DFT results

perovskite SrTiO3:Al,Ta (1 Al_Ti + 1 Ta_Ti per 8 f.u.), configuration: lowest-energy found, stress: none, space group: Pm by r²SCAN+rVV10 (remark: not checked against measurements) -> theoretical band gap 2.30 eV
clean RuAl(110), surface Al atom (bonded to 6 Ru and Al, and to O of the adsorbate; 0.1 Å above the adsorbate-free surface's top heavy atom; one of 2 alike) beside reacted O2 (split into 2 × O (on Al and Ru)), at a coverage of 1.00/nm² by r²SCAN on r²SCAN+rVV10 geometries (remark: other products may be lower) -> Al Bader charge (ground state) 1.95 e, Bader charge on core-ionised Al, counting the hole's positive charge 0.88 e
cubic Al (#225), V replacing Al at the coherent twin interface with (111) twin plane by r²SCAN -> local magnetic moment on V in the site adjacent to the fault plane 1.46 Bohr magnetons, magnetic moment of V far from the fault 1.55 Bohr magnetons
α-quartz SiO2 (#154), silicon-site cadmium, spin state with total moment 4 μB for defect charge +2 and 3 μB for defect charge +1, metastable form of the defect at charge +1 by DD-r²SCAN (remark: the same atoms are lower as another defect; the spin is unsure; such values missed their lab check) -> structural relaxation energy of the q = +2 state from the atomic positions of the q = +1 state 1.38 eV, dimensionless Huang–Rhys coupling constant S for the defect relaxing in charge state +2 from its charge +1 geometry 55, effective mode energy in charge state +2, one-dimensional +2/+1 configuration coordinate 20 meV, structural relaxation energy of the q = +1 state from the atomic positions of the q = +2 state 1.51 eV, dimensionless Huang–Rhys coupling constant S for the defect relaxing in charge state +1 from its charge +2 geometry 51, effective mode energy in charge state +1, one-dimensional +2/+1 configuration coordinate 24 meV